DFT results

* Mn7FeO10Cl3 (space group Fm-3m): r2SCAN+U mean Bader basin volume (Mn) 9.2 Å³, mean Bader basin volume (Fe) 7.7 Å³, mean Bader basin volume (O) 12.9 Å³, mean Bader basin volume (Cl) 27.7 Å³
* ScCoRhSi2 (space group I-4m2): r2SCAN shear modulus 92.1 GPa, Young's modulus 235 GPa, Poisson ratio 0.27, density 6.04 g/cm³, hydrostatic bulk modulus 173 GPa, universal anisotropy index 0.19
* YU3P4 (space group Cmmm): r2SCAN volume 23.1 Å³/atom
* PbMnH2Cl8 (space group C2/m): HSE06 theoretical least direct gap 1.80 eV, theoretical band gap with spin-orbit coupling 1.77 eV